Simulation summary

## Mg6NiPtPd4 in I4/mmm, +1.6% uniaxial strain along [001], other dimensions held
r²SCAN results
average DOS within approximately ±0.4 eV of the Fermi level: 0.292 states/eV per atom
strain energy per atom: 1.614 meV atom⁻¹
σ (uniaxial, tension positive): 2.089 GPa